Relaxed structures from a DFT study of In at the Σ9 (111)/(-1-15)[1-10] asymmetric tilt grain boundary in fcc Cu

They can include metastable forms and reference structures, such as a clean host or a free molecule. Learned potentials proposed many of the starting structures, and made any amorphous part.

A periodic cell (Cu215In), relaxed in r2SCAN with the first 36 atoms held:
216
Lattice="7.5851 0 0 0 13.1378 0 0 6.1468 25.0538" pbc="T T T"
Cu 1.896 10.55 0.314
Cu 4.425 10.55 0.314
Cu 6.953 10.55 0.314
Cu 0.632 3.901 0.611
Cu 3.16 3.901 0.611
Cu 5.689 3.901 0.611
Cu 0.632 8.397 0.719
Cu 3.16 8.397 0.719
Cu 5.689 8.397 0.719
Cu 0.632 12.744 0.746
Cu 3.16 12.744 0.746
Cu 5.689 12.744 0.746
Cu 1.896 1.789 0.836
Cu 4.425 1.789 0.836
Cu 6.953 1.789 0.836
Cu 1.896 6.117 0.781
Cu 4.425 6.117 0.781
Cu 6.953 6.117 0.781
Cu 0.632 15.671 23.063
Cu 3.16 15.671 23.063
Cu 5.689 15.671 23.063
Cu 1.896 9.427 23.231
Cu 4.425 9.427 23.231
Cu 6.953 9.427 23.231
Cu 0.632 18.055 23.549
Cu 3.16 18.055 23.549
Cu 5.689 18.055 23.549
Cu 0.632 11.553 23.761
Cu 3.16 11.553 23.761
Cu 5.689 11.553 23.761
Cu 0.632 7.413 23.896
Cu 3.16 7.413 23.896
Cu 5.689 7.413 23.896
Cu 1.896 13.727 23.872
Cu 4.425 13.727 23.872
Cu 6.953 13.727 23.872
Cu 0.635 9.893 2.62
Cu 3.164 9.893 2.62
Cu 5.692 9.893 2.62
Cu 1.899 12.021 2.741
Cu 4.428 12.021 2.74
Cu 6.956 12.021 2.74
Cu 0.636 1.069 2.837
Cu 3.164 1.069 2.837
Cu 5.692 1.069 2.837
Cu 1.902 3.281 2.788
Cu 4.43 3.281 2.788
Cu 6.958 3.281 2.788
Cu 0.636 5.432 2.797
Cu 3.164 5.432 2.797
Cu 5.693 5.432 2.797
Cu 1.9 7.658 2.755
Cu 4.428 7.658 2.755
Cu 6.957 7.658 2.755
Cu 1.905 9.139 4.736
Cu 4.433 9.139 4.735
Cu 6.961 9.139 4.735
Cu 0.641 6.924 4.803
Cu 3.169 6.924 4.802
Cu 5.697 6.923 4.802
Cu 0.64 11.304 4.782
Cu 3.168 11.304 4.782
Cu 5.697 11.304 4.782
Cu 0.642 2.541 4.864
Cu 3.17 2.541 4.864
Cu 5.699 2.541 4.863
Cu 1.905 4.721 4.866
Cu 4.433 4.721 4.866
Cu 6.962 4.721 4.867
Cu 1.905 13.484 4.851
Cu 4.433 13.484 4.851
Cu 6.961 13.484 4.851
Cu 0.641 8.398 6.809
Cu 3.17 8.398 6.809
Cu 5.698 8.398 6.808
Cu 1.905 10.574 6.839
Cu 4.434 10.574 6.838
Cu 6.962 10.574 6.839
Cu 1.907 1.807 6.928
Cu 4.436 1.807 6.927
Cu 6.964 1.807 6.927
Cu 0.641 3.978 6.942
Cu 3.17 3.978 6.942
Cu 5.698 3.978 6.942
Cu 1.905 6.194 6.869
Cu 4.433 6.195 6.87
Cu 6.962 6.195 6.87
Cu 0.643 12.761 6.878
Cu 3.171 12.761 6.878
Cu 5.699 12.761 6.879
Cu 0.645 5.456 8.916
Cu 3.174 5.456 8.916
Cu 5.702 5.458 8.916
Cu 1.91 7.682 8.873
Cu 4.44 7.684 8.874
Cu 6.965 7.684 8.873
Cu 0.645 9.838 8.903
Cu 3.175 9.838 8.903
Cu 5.702 9.838 8.904
Cu 1.912 12.038 8.9
Cu 4.44 12.037 8.898
Cu 6.969 12.037 8.899
Cu 0.647 14.228 8.977
Cu 3.177 14.228 8.976
Cu 5.705 14.228 8.978
Cu 1.911 3.224 9.06
Cu 4.439 3.224 9.057
Cu 6.968 3.224 9.057
Cu 0.645 6.982 10.887
Cu 3.183 6.982 10.887
Cu 5.706 6.983 10.893
Cu 0.654 11.304 10.914
Cu 3.181 11.305 10.914
Cu 5.71 11.307 10.911
Cu 1.911 4.722 10.956
Cu 4.443 4.72 10.955
Cu 6.964 4.719 10.955
Cu 1.918 9.18 11.031
Cu 4.45 9.186 11.046
Cu 6.97 9.186 11.044
Cu 1.915 13.508 10.974
Cu 4.442 13.501 10.976
Cu 6.973 13.502 10.977
Cu 5.705 15.71 11.348
Cu 0.648 15.714 11.355
Cu 3.177 15.714 11.355
Cu 0.633 5.525 12.851
Cu 3.18 5.525 12.851
Cu 5.699 5.53 12.863
Cu 1.908 7.66 12.94
Cu 1.915 11.912 12.898
Cu 4.445 11.885 12.903
Cu 6.969 11.887 12.903
Cu 4.445 7.69 12.967
Cu 6.956 7.689 12.966
Cu 1.918 14.429 13.198
Cu 4.453 14.426 13.193
Cu 6.966 14.429 13.194
Cu 0.64 9.787 13.304
Cu 3.182 9.787 13.306
Cu 5.704 9.831 13.439
Cu 1.907 3.641 13.744
Cu 4.437 3.641 13.755
Cu 6.962 3.643 13.758
Cu 5.706 12.836 14.716
Cu 0.612 12.895 14.701
Cu 3.216 12.893 14.702
Cu 1.903 6.042 14.827
Cu 4.428 6.121 14.842
Cu 6.963 6.12 14.842
Cu 1.917 8.378 15.24
Cu 4.443 8.547 15.264
Cu 6.976 8.545 15.263
Cu 0.648 15.203 15.288
Cu 3.176 15.202 15.288
Cu 5.704 15.179 15.285
In 1.906 10.863 15.601
Cu 6.9 10.948 15.734
Cu 4.498 10.952 15.738
Cu 0.63 4.363 15.991
Cu 3.176 4.363 15.989
Cu 5.696 4.369 15.972
Cu 1.912 13.483 16.739
Cu 4.444 13.461 16.74
Cu 6.963 13.46 16.739
Cu 0.641 6.87 16.806
Cu 3.174 6.87 16.806
Cu 5.7 6.905 16.801
Cu 5.702 9.295 17.33
Cu 0.623 9.25 17.355
Cu 3.194 9.251 17.353
Cu 4.439 15.848 17.385
Cu 6.96 15.848 17.385
Cu 1.907 15.854 17.389
Cu 0.624 11.663 17.926
Cu 3.186 11.665 17.926
Cu 5.698 11.665 17.913
Cu 1.903 5.132 18.038
Cu 4.437 5.138 18.034
Cu 6.954 5.138 18.034
Cu 0.642 14.169 18.785
Cu 3.173 14.17 18.785
Cu 5.7 14.17 18.787
Cu 1.907 7.614 18.865
Cu 4.438 7.619 18.867
Cu 6.96 7.619 18.868
Cu 1.902 9.987 19.416
Cu 4.433 9.99 19.422
Cu 6.956 9.989 19.422
Cu 0.637 16.594 19.429
Cu 3.169 16.594 19.429
Cu 5.696 16.593 19.43
Cu 1.902 12.39 19.947
Cu 4.433 12.393 19.955
Cu 6.956 12.392 19.954
Cu 0.635 5.853 20.069
Cu 3.166 5.853 20.069
Cu 5.692 5.852 20.072
Cu 1.904 14.954 20.845
Cu 4.432 14.953 20.846
Cu 6.962 14.953 20.846
Cu 0.638 8.379 21.012
Cu 3.166 8.379 21.012
Cu 5.694 8.379 21.013
Cu 0.63 10.765 21.454
Cu 3.157 10.765 21.454
Cu 5.686 10.765 21.456
Cu 1.898 17.286 21.511
Cu 4.426 17.285 21.513
Cu 6.955 17.285 21.512
Cu 0.639 13.166 21.9
Cu 3.165 13.167 21.9
Cu 5.695 13.167 21.902
Cu 1.897 6.536 22.052
Cu 4.425 6.536 22.054
Cu 6.954 6.536 22.053

A periodic cell (Cu215In), relaxed in r2SCAN with the first 36 atoms held:
216
Lattice="7.5851 0 0 0 13.1378 0 0 6.1468 25.0538" pbc="T T T"
Cu 1.896 10.55 0.314
Cu 4.425 10.55 0.314
Cu 6.953 10.55 0.314
Cu 0.632 3.901 0.611
Cu 3.16 3.901 0.611
Cu 5.689 3.901 0.611
Cu 0.632 8.397 0.719
Cu 3.16 8.397 0.719
Cu 5.689 8.397 0.719
Cu 0.632 12.744 0.746
Cu 3.16 12.744 0.746
Cu 5.689 12.744 0.746
Cu 1.896 1.789 0.836
Cu 4.425 1.789 0.836
Cu 6.953 1.789 0.836
Cu 1.896 6.117 0.781
Cu 4.425 6.117 0.781
Cu 6.953 6.117 0.781
Cu 0.632 15.671 23.063
Cu 3.16 15.671 23.063
Cu 5.689 15.671 23.063
Cu 1.896 9.427 23.231
Cu 4.425 9.427 23.231
Cu 6.953 9.427 23.231
Cu 0.632 18.055 23.549
Cu 3.16 18.055 23.549
Cu 5.689 18.055 23.549
Cu 0.632 11.553 23.761
Cu 3.16 11.553 23.761
Cu 5.689 11.553 23.761
Cu 0.632 7.413 23.896
Cu 3.16 7.413 23.896
Cu 5.689 7.413 23.896
Cu 1.896 13.727 23.872
Cu 4.425 13.727 23.872
Cu 6.953 13.727 23.872
Cu 0.637 9.889 2.623
Cu 3.165 9.889 2.623
Cu 5.694 9.89 2.627
Cu 1.9 12.018 2.732
Cu 4.429 12.021 2.737
Cu 6.956 12.021 2.737
Cu 0.636 1.076 2.825
Cu 3.165 1.076 2.825
Cu 5.693 1.078 2.829
Cu 1.903 3.29 2.782
Cu 4.432 3.291 2.783
Cu 6.96 3.291 2.783
Cu 0.637 5.438 2.802
Cu 3.165 5.438 2.802
Cu 5.694 5.439 2.8
Cu 1.901 7.659 2.758
Cu 4.429 7.66 2.758
Cu 6.958 7.66 2.758
Cu 1.907 9.131 4.748
Cu 4.435 9.135 4.749
Cu 6.964 9.135 4.748
Cu 0.643 6.929 4.813
Cu 3.17 6.929 4.813
Cu 5.699 6.933 4.811
Cu 0.641 11.293 4.77
Cu 3.17 11.293 4.77
Cu 5.698 11.302 4.78
Cu 1.906 13.486 4.816
Cu 4.436 13.496 4.827
Cu 6.962 13.496 4.827
Cu 0.643 2.557 4.851
Cu 3.174 2.557 4.85
Cu 5.701 2.561 4.857
Cu 1.907 4.732 4.873
Cu 4.439 4.735 4.87
Cu 6.96 4.736 4.87
Cu 0.644 8.399 6.84
Cu 3.172 8.399 6.84
Cu 5.7 8.403 6.836
Cu 1.908 10.553 6.843
Cu 4.437 10.559 6.846
Cu 6.963 10.559 6.845
Cu 0.642 12.744 6.817
Cu 3.176 12.744 6.817
Cu 5.701 12.768 6.837
Cu 1.911 1.795 6.873
Cu 4.444 1.828 6.905
Cu 6.962 1.827 6.906
Cu 0.627 4.01 6.939
Cu 3.191 4.01 6.938
Cu 1.907 6.213 6.887
Cu 4.439 6.218 6.881
Cu 6.96 6.218 6.882
Cu 5.702 4.003 6.962
Cu 1.915 12.033 8.832
Cu 4.453 12.03 8.84
Cu 6.961 12.03 8.839
Cu 0.622 5.549 8.941
Cu 3.198 5.549 8.941
Cu 5.703 5.507 8.938
Cu 1.912 7.722 8.922
Cu 4.446 7.723 8.915
Cu 6.963 7.723 8.915
Cu 0.609 14.133 8.896
Cu 3.221 14.133 8.896
Cu 5.707 14.204 8.939
Cu 0.648 9.848 8.963
Cu 3.177 9.847 8.963
Cu 5.705 9.847 8.963
Cu 4.506 3.221 9.111
Cu 6.907 3.221 9.113
In 1.914 3.183 9.24
Cu 0.655 11.474 10.838
Cu 3.181 11.474 10.838
Cu 5.71 11.465 10.847
Cu 4.441 4.821 10.969
Cu 6.966 4.82 10.97
Cu 1.91 4.946 11.036
Cu 0.64 7.134 10.964
Cu 3.188 7.133 10.964
Cu 5.707 7.105 10.954
Cu 1.916 13.682 10.968
Cu 4.439 13.66 10.982
Cu 6.976 13.661 10.983
Cu 1.921 9.362 11.199
Cu 4.45 9.355 11.193
Cu 6.977 9.356 11.192
Cu 5.706 15.831 11.529
Cu 0.635 15.884 11.685
Cu 3.192 15.884 11.686
Cu 1.914 11.884 12.84
Cu 4.441 11.881 12.845
Cu 6.972 11.881 12.845
Cu 0.62 5.574 12.923
Cu 3.189 5.573 12.924
Cu 5.697 5.565 12.899
Cu 1.903 7.756 13.042
Cu 4.438 7.763 13.045
Cu 6.954 7.764 13.044
Cu 1.919 14.36 13.285
Cu 4.455 14.364 13.28
Cu 6.968 14.364 13.28
Cu 0.649 9.895 13.623
Cu 3.176 9.895 13.623
Cu 5.705 9.9 13.629
Cu 1.906 3.645 13.819
Cu 4.442 3.633 13.81
Cu 6.955 3.633 13.807
Cu 0.65 12.714 14.731
Cu 3.178 12.714 14.731
Cu 5.706 12.713 14.732
Cu 1.902 6.111 14.894
Cu 4.439 6.111 14.898
Cu 6.95 6.111 14.897
Cu 0.646 15.123 15.313
Cu 3.177 15.123 15.313
Cu 5.704 15.12 15.318
Cu 1.916 8.505 15.356
Cu 4.444 8.505 15.359
Cu 6.973 8.505 15.358
Cu 1.909 10.89 15.808
Cu 4.436 10.891 15.81
Cu 6.966 10.891 15.81
Cu 0.636 4.335 15.989
Cu 3.167 4.335 15.989
Cu 5.694 4.33 15.992
Cu 1.91 13.418 16.727
Cu 4.437 13.417 16.729
Cu 6.967 13.417 16.729
Cu 0.641 6.877 16.856
Cu 3.171 6.877 16.856
Cu 5.699 6.879 16.863
Cu 0.645 9.273 17.386
Cu 3.173 9.273 17.386
Cu 5.702 9.273 17.387
Cu 1.904 15.823 17.387
Cu 4.432 15.822 17.39
Cu 6.962 15.821 17.39
Cu 0.64 11.65 17.924
Cu 3.167 11.65 17.924
Cu 5.696 11.651 17.924
Cu 1.901 5.113 18.04
Cu 4.429 5.113 18.04
Cu 6.958 5.113 18.04
Cu 0.642 14.151 18.775
Cu 3.169 14.152 18.775
Cu 5.698 14.152 18.775
Cu 1.905 7.615 18.902
Cu 4.433 7.617 18.904
Cu 6.963 7.616 18.904
Cu 1.902 9.989 19.443
Cu 4.43 9.99 19.443
Cu 6.959 9.99 19.443
Cu 0.637 16.577 19.428
Cu 3.165 16.577 19.428
Cu 5.694 16.578 19.429
Cu 1.901 12.39 19.957
Cu 4.429 12.39 19.957
Cu 6.958 12.39 19.957
Cu 0.635 5.836 20.073
Cu 3.163 5.835 20.073
Cu 5.692 5.837 20.073
Cu 1.903 14.944 20.839
Cu 4.431 14.944 20.839
Cu 6.96 14.944 20.838
Cu 0.637 8.38 21.036
Cu 3.166 8.381 21.036
Cu 5.694 8.381 21.036
Cu 0.63 10.769 21.463
Cu 3.159 10.769 21.463
Cu 5.687 10.77 21.463
Cu 1.897 17.274 21.512
Cu 4.425 17.275 21.512
Cu 6.954 17.275 21.512
Cu 0.637 13.167 21.904
Cu 3.166 13.167 21.904
Cu 5.694 13.167 21.904
Cu 1.897 6.527 22.053
Cu 4.425 6.527 22.053
Cu 6.954 6.527 22.053

A periodic cell (Cu215In), relaxed in r2SCAN with the first 36 atoms held:
216
Lattice="7.5851 0 0 0 13.1378 0 0 6.1468 25.0538" pbc="T T T"
Cu 1.896 10.55 0.314
Cu 4.425 10.55 0.314
Cu 6.953 10.55 0.314
Cu 0.632 3.901 0.611
Cu 3.16 3.901 0.611
Cu 5.689 3.901 0.611
Cu 0.632 8.397 0.719
Cu 3.16 8.397 0.719
Cu 5.689 8.397 0.719
Cu 0.632 12.744 0.746
Cu 3.16 12.744 0.746
Cu 5.689 12.744 0.746
Cu 1.896 1.789 0.836
Cu 4.425 1.789 0.836
Cu 6.953 1.789 0.836
Cu 1.896 6.117 0.781
Cu 4.425 6.117 0.781
Cu 6.953 6.117 0.781
Cu 0.632 15.671 23.063
Cu 3.16 15.671 23.063
Cu 5.689 15.671 23.063
Cu 1.896 9.427 23.231
Cu 4.425 9.427 23.231
Cu 6.953 9.427 23.231
Cu 0.632 18.055 23.549
Cu 3.16 18.055 23.549
Cu 5.689 18.055 23.549
Cu 0.632 11.553 23.761
Cu 3.16 11.553 23.761
Cu 5.689 11.553 23.761
Cu 0.632 7.413 23.896
Cu 3.16 7.413 23.896
Cu 5.689 7.413 23.896
Cu 1.896 13.727 23.872
Cu 4.425 13.727 23.872
Cu 6.953 13.727 23.872
Cu 0.636 9.905 2.616
Cu 3.164 9.905 2.616
Cu 5.693 9.905 2.617
Cu 1.899 12.034 2.738
Cu 4.428 12.035 2.739
Cu 6.956 12.034 2.738
Cu 0.636 1.088 2.827
Cu 3.164 1.088 2.828
Cu 5.692 1.088 2.828
Cu 1.902 3.301 2.781
Cu 4.43 3.301 2.782
Cu 6.958 3.301 2.781
Cu 0.636 5.449 2.801
Cu 3.164 5.45 2.801
Cu 5.692 5.449 2.801
Cu 1.9 7.672 2.755
Cu 4.428 7.672 2.755
Cu 6.957 7.672 2.755
Cu 1.905 9.16 4.738
Cu 4.434 9.161 4.737
Cu 6.962 9.16 4.738
Cu 0.641 6.95 4.805
Cu 3.169 6.952 4.804
Cu 5.698 6.952 4.805
Cu 0.64 11.323 4.776
Cu 3.168 11.324 4.776
Cu 5.697 11.324 4.776
Cu 1.905 13.514 4.828
Cu 4.433 13.516 4.83
Cu 6.962 13.514 4.828
Cu 0.642 2.573 4.851
Cu 3.171 2.574 4.855
Cu 5.698 2.574 4.855
Cu 1.906 4.749 4.869
Cu 6.961 4.749 4.869
Cu 4.433 4.75 4.87
Cu 0.642 8.429 6.822
Cu 3.173 8.432 6.822
Cu 5.697 8.432 6.822
Cu 1.906 10.599 6.838
Cu 4.434 10.602 6.837
Cu 6.963 10.599 6.838
Cu 0.643 12.799 6.836
Cu 3.172 12.803 6.837
Cu 5.7 12.802 6.837
Cu 1.907 1.847 6.904
Cu 6.964 1.847 6.904
Cu 4.436 1.853 6.913
Cu 0.642 4.019 6.941
Cu 3.172 4.02 6.949
Cu 5.696 4.02 6.949
Cu 1.906 6.235 6.869
Cu 4.434 6.242 6.868
Cu 6.962 6.236 6.869
Cu 1.914 12.097 8.836
Cu 4.441 12.101 8.836
Cu 6.968 12.096 8.836
Cu 0.646 5.523 8.912
Cu 3.185 5.528 8.906
Cu 5.691 5.528 8.906
Cu 1.923 7.733 8.889
Cu 4.44 7.737 8.91
Cu 6.956 7.734 8.89
Cu 0.647 9.868 8.926
Cu 3.178 9.876 8.925
Cu 5.701 9.876 8.926
Cu 0.648 14.27 8.944
Cu 3.178 14.276 8.947
Cu 5.703 14.276 8.947
Cu 1.908 3.255 9.041
Cu 6.97 3.254 9.04
Cu 4.439 3.27 9.083
Cu 0.653 11.427 10.814
Cu 3.185 11.423 10.818
Cu 5.705 11.423 10.818
Cu 1.968 4.771 10.872
Cu 4.44 4.792 10.949
Cu 6.912 4.768 10.871
Cu 0.65 7.158 10.891
Cu 1.915 13.595 10.949
Cu 6.971 13.595 10.948
Cu 3.178 7.08 10.95
Cu 5.706 7.08 10.951
Cu 4.443 13.596 10.955
Cu 1.924 9.33 11.144
Cu 6.971 9.332 11.15
Cu 4.448 9.31 11.165
Cu 0.649 15.777 11.434
Cu 3.181 15.773 11.454
Cu 5.702 15.772 11.453
Cu 1.914 11.843 12.812
Cu 6.97 11.843 12.812
Cu 4.442 11.859 12.814
In 0.643 5.511 12.884
Cu 3.219 5.541 12.901
Cu 5.652 5.541 12.902
Cu 1.941 7.825 13.048
Cu 4.433 7.763 13.053
Cu 6.925 7.824 13.05
Cu 1.917 14.312 13.231
Cu 4.447 14.342 13.237
Cu 6.976 14.311 13.23
Cu 0.647 9.911 13.682
Cu 3.184 9.914 13.68
Cu 5.697 9.914 13.68
Cu 1.967 3.511 13.804
Cu 6.904 3.51 13.802
Cu 4.436 3.581 13.772
Cu 0.649 12.667 14.706
Cu 3.179 12.669 14.707
Cu 5.705 12.669 14.707
Cu 4.434 6.092 14.917
Cu 1.964 6.13 14.958
Cu 6.904 6.129 14.958
Cu 0.647 15.068 15.291
Cu 3.184 15.061 15.301
Cu 5.696 15.061 15.302
Cu 1.917 8.507 15.388
Cu 4.444 8.484 15.377
Cu 6.972 8.507 15.388
Cu 1.909 10.885 15.848
Cu 4.437 10.874 15.844
Cu 6.966 10.884 15.849
Cu 0.64 4.304 15.945
Cu 3.176 4.284 15.973
Cu 5.688 4.284 15.973
Cu 1.909 13.382 16.717
Cu 4.438 13.377 16.721
Cu 6.968 13.383 16.717
Cu 0.644 6.873 16.885
Cu 3.184 6.874 16.904
Cu 5.689 6.873 16.903
Cu 0.645 9.263 17.416
Cu 3.176 9.262 17.414
Cu 5.699 9.262 17.414
Cu 1.902 15.794 17.366
Cu 4.434 15.785 17.38
Cu 6.966 15.794 17.366
Cu 3.167 11.638 17.949
Cu 5.697 11.637 17.949
Cu 1.901 5.085 18.015
Cu 4.431 5.08 18.029
Cu 6.962 5.085 18.015
Cu 0.64 11.639 17.95
Cu 0.641 14.136 18.765
Cu 3.167 14.134 18.766
Cu 5.7 14.134 18.766
Cu 1.906 7.607 18.931
Cu 4.435 7.61 18.943
Cu 6.964 7.607 18.93
Cu 0.638 16.56 19.414
Cu 3.163 16.558 19.415
Cu 5.698 16.558 19.415
Cu 1.903 9.982 19.463
Cu 4.43 9.984 19.464
Cu 6.958 9.982 19.463
Cu 1.9 12.387 19.969
Cu 4.429 12.389 19.967
Cu 6.958 12.387 19.969
Cu 0.636 5.812 20.061
Cu 3.162 5.812 20.063
Cu 5.695 5.812 20.063
Cu 1.902 14.935 20.832
Cu 4.431 14.936 20.83
Cu 6.96 14.936 20.832
Cu 0.638 8.377 21.055
Cu 3.165 8.379 21.06
Cu 5.696 8.379 21.06
Cu 0.63 10.769 21.471
Cu 3.159 10.771 21.471
Cu 5.687 10.771 21.471
Cu 1.897 17.263 21.508
Cu 4.425 17.264 21.507
Cu 6.954 17.264 21.508
Cu 0.637 13.169 21.909
Cu 3.166 13.17 21.909
Cu 5.693 13.17 21.909
Cu 1.897 6.514 22.047
Cu 4.425 6.515 22.046
Cu 6.954 6.515 22.047

A slab (Cu215In), relaxed in r2SCAN with the first 36 atoms held:
216
Lattice="7.5851 0 0 0 13.1378 0 0 0 36.36" pbc="T T F"
Cu 0.634 2.524 16.839
Cu 3.162 2.524 16.839
Cu 5.69 2.524 16.839
Cu 1.898 9.424 17.022
Cu 4.426 9.424 17.022
Cu 6.955 9.424 17.022
Cu 0.634 4.901 17.358
Cu 3.162 4.901 17.358
Cu 5.69 4.901 17.358
Cu 0.634 11.555 17.568
Cu 3.162 11.555 17.568
Cu 5.69 11.555 17.568
Cu 1.898 0.599 17.704
Cu 4.426 0.599 17.704
Cu 6.955 0.599 17.704
Cu 0.634 7.413 17.713
Cu 3.162 7.413 17.713
Cu 5.69 7.413 17.713
Cu 1.898 3.541 19.184
Cu 4.426 3.541 19.184
Cu 6.955 3.541 19.184
Cu 0.634 10.026 19.457
Cu 3.162 10.026 19.457
Cu 5.69 10.026 19.457
Cu 0.634 1.389 19.61
Cu 3.162 1.389 19.61
Cu 5.69 1.389 19.61
Cu 0.634 5.734 19.612
Cu 3.162 5.734 19.612
Cu 5.69 5.734 19.612
Cu 1.898 12.249 19.642
Cu 4.426 12.249 19.642
Cu 6.955 12.249 19.642
Cu 1.898 7.91 19.709
Cu 4.426 7.91 19.709
Cu 6.955 7.91 19.709
In 1.909 8.079 6.303
Cu 0.634 5.677 6.516
Cu 3.195 5.677 6.516
Cu 5.707 5.703 6.531
Cu 1.919 11.926 6.477
Cu 4.453 11.937 6.476
Cu 6.969 11.936 6.476
Cu 4.488 7.932 6.788
Cu 6.916 7.933 6.788
Cu 1.919 1.259 7.045
Cu 4.448 1.264 7.047
Cu 6.975 1.263 7.048
Cu 1.915 3.76 7.616
Cu 4.444 3.762 7.621
Cu 6.97 3.761 7.62
Cu 0.633 10.115 7.589
Cu 3.205 10.112 7.586
Cu 5.711 10.081 7.571
Cu 0.652 12.704 8.393
Cu 3.181 12.705 8.393
Cu 5.709 12.705 8.395
Cu 1.915 6.15 8.537
Cu 4.441 6.163 8.538
Cu 6.974 6.163 8.539
Cu 0.652 2.044 9.021
Cu 3.178 2.045 9.021
Cu 5.707 2.047 9.023
Cu 1.92 8.552 9.126
Cu 4.448 8.56 9.14
Cu 6.978 8.56 9.14
Cu 1.915 10.962 9.688
Cu 4.444 10.969 9.696
Cu 6.969 10.968 9.695
Cu 0.644 4.413 9.778
Cu 3.18 4.414 9.777
Cu 5.705 4.418 9.78
Cu 1.913 0.303 10.432
Cu 4.441 0.304 10.432
Cu 6.97 0.305 10.432
Cu 0.65 6.889 10.557
Cu 3.179 6.889 10.557
Cu 5.707 6.888 10.569
Cu 1.91 2.715 11.117
Cu 4.439 2.712 11.121
Cu 6.966 2.713 11.12
Cu 0.647 9.296 11.18
Cu 3.178 9.296 11.178
Cu 5.705 9.296 11.18
Cu 1.908 5.152 11.828
Cu 4.434 5.152 11.832
Cu 6.965 5.152 11.832
Cu 0.644 11.703 11.755
Cu 3.169 11.704 11.754
Cu 5.7 11.705 11.756
Cu 0.644 1.031 12.511
Cu 3.17 1.032 12.511
Cu 5.699 1.031 12.513
Cu 1.909 7.619 12.643
Cu 4.436 7.622 12.652
Cu 6.966 7.622 12.652
Cu 0.642 3.454 13.186
Cu 3.169 3.455 13.186
Cu 5.698 3.456 13.185
Cu 1.904 10.008 13.23
Cu 4.434 10.01 13.235
Cu 6.959 10.01 13.234
Cu 1.902 12.431 13.776
Cu 4.43 12.431 13.775
Cu 6.96 12.431 13.774
Cu 0.641 5.859 13.871
Cu 3.167 5.859 13.871
Cu 5.697 5.859 13.87
Cu 1.904 1.812 14.597
Cu 4.433 1.813 14.595
Cu 6.961 1.813 14.594
Cu 0.641 8.383 14.803
Cu 3.168 8.382 14.803
Cu 5.697 8.384 14.808
Cu 1.901 4.142 15.295
Cu 4.43 4.143 15.293
Cu 6.958 4.143 15.293
Cu 0.633 10.783 15.259
Cu 3.161 10.783 15.258
Cu 5.69 10.785 15.261
Cu 0.637 0.058 15.727
Cu 3.167 0.058 15.726
Cu 5.695 0.059 15.725
Cu 1.901 6.534 15.863
Cu 4.429 6.535 15.861
Cu 6.957 6.534 15.862
Cu 0.639 2.892 21.511
Cu 3.167 2.892 21.511
Cu 5.696 2.892 21.511
Cu 1.903 0.658 21.646
Cu 4.431 0.658 21.645
Cu 6.96 0.659 21.645
Cu 1.903 5.022 21.621
Cu 4.431 5.022 21.62
Cu 6.96 5.022 21.62
Cu 1.904 9.426 21.643
Cu 4.433 9.425 21.642
Cu 6.961 9.426 21.642
Cu 0.639 7.206 21.716
Cu 3.167 7.206 21.716
Cu 5.696 7.206 21.715
Cu 0.639 11.579 21.663
Cu 3.167 11.579 21.663
Cu 5.696 11.579 21.662
Cu 1.913 2.145 23.637
Cu 4.441 2.145 23.637
Cu 6.969 2.145 23.637
Cu 0.647 4.311 23.671
Cu 3.175 4.311 23.671
Cu 5.704 4.311 23.671
Cu 1.91 6.489 23.739
Cu 4.439 6.489 23.738
Cu 6.967 6.489 23.738
Cu 0.648 8.694 23.722
Cu 3.176 8.694 23.723
Cu 5.705 8.694 23.722
Cu 1.911 10.879 23.722
Cu 4.439 10.879 23.722
Cu 6.968 10.879 23.722
Cu 0.647 13.074 23.698
Cu 3.176 13.074 23.698
Cu 5.704 13.074 23.698
Cu 0.648 1.407 25.727
Cu 3.176 1.407 25.727
Cu 5.705 1.407 25.727
Cu 1.912 3.589 25.739
Cu 4.44 3.589 25.738
Cu 6.968 3.589 25.738
Cu 0.647 5.767 25.782
Cu 3.176 5.767 25.782
Cu 5.704 5.767 25.782
Cu 1.912 7.962 25.786
Cu 4.44 7.962 25.786
Cu 6.968 7.962 25.786
Cu 0.647 10.154 25.783
Cu 3.175 10.154 25.784
Cu 5.704 10.154 25.783
Cu 1.911 12.349 25.768
Cu 4.44 12.349 25.768
Cu 6.968 12.349 25.768
Cu 1.921 0.682 27.801
Cu 4.45 0.682 27.801
Cu 6.978 0.682 27.801
Cu 0.656 2.866 27.799
Cu 3.185 2.866 27.799
Cu 5.713 2.866 27.799
Cu 1.921 5.049 27.828
Cu 4.449 5.049 27.828
Cu 6.977 5.049 27.828
Cu 0.657 7.239 27.841
Cu 3.186 7.24 27.841
Cu 5.714 7.239 27.841
Cu 1.92 9.431 27.84
Cu 4.449 9.431 27.84
Cu 6.977 9.431 27.84
Cu 0.657 11.624 27.827
Cu 3.185 11.624 27.827
Cu 5.713 11.624 27.827
Cu 1.925 2.139 29.845
Cu 4.454 2.139 29.846
Cu 6.982 2.139 29.846
Cu 0.66 4.322 29.863
Cu 3.189 4.321 29.863
Cu 5.717 4.321 29.863
Cu 1.925 6.511 29.879
Cu 4.454 6.511 29.879
Cu 6.982 6.511 29.88
Cu 0.66 8.704 29.882
Cu 3.189 8.704 29.882
Cu 5.717 8.704 29.882
Cu 1.925 10.899 29.872
Cu 4.453 10.899 29.872
Cu 6.982 10.899 29.872
Cu 0.661 13.092 29.851
Cu 3.19 13.092 29.852
Cu 5.718 13.092 29.852
